Simulation summary

formula & symmetry & system & method & result \\
\hline
tetragonal SrCuO2 & - & +3.6% uniaxial strain along [110], other dimensions held & LDA & density of states within about 0.2 eV of the Fermi level 0.195 states/eV per atom; mean Fermi velocity 6.334 10⁵ m/s \\
Hf1 In1 N1 Ti1 & #164 & - & rev-vdW-DF2 & density of states within about 0.2 eV of the Fermi level 0.424 states/eV per atom \\
Cu2 W1 & #139 & - & TPSS & density of states within about 0.2 eV of the Fermi level 0.562 states/eV per atom; mean Fermi velocity 5.371 10⁵ m/s \\
Hf2 N1 Zn1 & #166 & +2.4% biaxial strain in the (0001) plane & r2SCAN+D3(BJ)-ATM & density of states within about 0.2 eV of the Fermi level 0.339 states/eV per atom; mean Fermi velocity 5.073 10⁵ m/s; energy relative to the unstrained cell 16.01 meV/atom; mean in-plane stress, positive in tension 7.015 GPa \\
Cu3AsSe3S & R3m & at 2 GPa & LDA & density of states within about 0.2 eV of the Fermi level 0.348 states/eV per atom \\
body-centered cubic Ba & - & - & PBEsol & density of states within about 0.2 eV of the Fermi level 1.290 states/eV per atom; mean Fermi velocity 3.777 10⁵ m/s; Drude plasma energy (mean over directions) 3.046 eV; resistivity times mean free path, ρλ (mean over directions) 22.60 10⁻¹⁶ Ω m² \\
Ti4C5 & I4/m & on the lattice of Ti4O5 & AM05 & density of states within about 0.2 eV of the Fermi level 0.374 states/eV per atom \\
Hf4CN & Cmmm & - & HSE06 & density of states within about 0.2 eV of the Fermi level 0.329 states/eV per atom \\
Al3 Pt1 Zr2 & #156 & - & r²SCAN & density of states within about 0.2 eV of the Fermi level 0.646 states/eV per atom \\
Sc1 Sn1 Te1 & #129 & -0.5% biaxial strain in the (001) plane & r²SCAN & density of states within about 0.2 eV of the Fermi level 0.441 states/eV per atom; energy relative to the unstrained cell 0.597 meV/atom; mean in-plane stress, positive in tension -0.832 GPa \\
rutile RuO2 & - & -2.25% biaxial strain in the (001) plane, other dimensions held & r2SCAN+SOC & density of states within about 0.2 eV of the Fermi level 0.469 states/eV per atom; energy relative to the unstrained cell 20.55 meV/atom; mean in-plane stress, positive in tension -14.91 GPa \\
Co1 Si1 & #14 & - & r²SCAN & density of states within about 0.2 eV of the Fermi level 0.140 states/eV per atom \\